DFT results

With GGA-PBEsol, we obtain for Ca2ScTaO6 [R3] a volume of 12 Å³ per atom.